{"compound": "MgSr2Ba", "space_group": "P4mm", "method": "GGA-PBEsol", "formation energy from the elements [eV atom⁻¹]": -0.03}
{"compound": "SnInAu", "space_group": "P4/nmm", "method": "r²SCAN", "formation energy from the elements [eV atom⁻¹]": -0.07}
{"compound": "Lu4Ba3O9", "space_group": "R32", "method": "r2SCAN+D3(BJ)", "remark": "doubtful: it includes the strain energy of another functional's geometry", "formation energy from the elements [eV atom⁻¹]": -3.53}
{"compound": "Sn3PO4F3", "space_group": "R3", "method": "r²SCAN", "formation energy from the elements [eV atom⁻¹]": -2.17}